{"formula": "Hf₃Ru₂Ga₂", "sg": "I4/mmm", "xc": "r2SCAN", "enthalpy of formation [eV atom⁻¹]": -0.53}
{"formula": "YRh2", "sg": "Fd-3m", "xc": "r2SCAN", "shear modulus of elasticity [GPa]": 67, "E-modulus [GPa]": 176}
{"formula": "MgCoPt₂", "sg": "P4/mmm", "xc": "r2SCAN", "enthalpy of formation [eV atom⁻¹]": -0.50}
{"formula": "KSc2HfTaN5", "sg": "P63/mmc", "xc": "r2SCAN+rVV10", "net magnetization [μB per atom]": 0.00}
{"formula": "Y₁₀O₉(O₂)₆", "sg": "P1", "xc": "r2SCAN+rVV10", "enthalpy of formation [eV atom⁻¹]": -3.15}
{"formula": "InGa2AlAs4", "sg": "I-42m", "xc": "the study of doping limits (r2SCAN+rVV10, against HSE06's band edges)", "p-type doping limit above the VBM [eV]": -0.51, "E_C − E_F at the n-type doping limit [eV]": -0.44}
{"formula": "YNiTl", "sg": "Pmma", "case": "(001) surface, no spin", "xc": "r2SCAN", "E_vac − E_F [eV]": 4.16}
{"formula": "Lu₆Ta₃C₈", "sg": "P3̄1m", "xc": "r2SCAN", "bulk modulus K [GPa]": 177}
{"formula": "Nb2Fe3Co9P7", "sg": "P-6", "xc": "r2SCAN", "bulk modulus K [GPa]": 239}
{"formula": "V4RuAu2", "sg": "I4/mmm", "xc": "r2SCAN", "D_calc [g/cc]": 11.37, "signed distance to the hull of all other phases (positive above) [meV atom⁻¹]": 105, "cohesion energy [eV atom⁻¹]": 4.71, "DOS at the Fermi level [per eV per atom]": 0.65}
{"formula": "TlSr2RuO6", "sg": "P21/c", "xc": "r2SCAN", "D_calc [g/cc]": 7.03, "signed distance to the hull of all other phases (positive above) [meV atom⁻¹]": 6, "cohesion energy [eV atom⁻¹]": 4.83}
{"formula": "Al₄Sb₂Te₂Se", "sg": "Cc", "xc": "an optimally tuned hybrid with spin-orbit coupling", "calculated VBM–CBM gap [eV]": 2.36}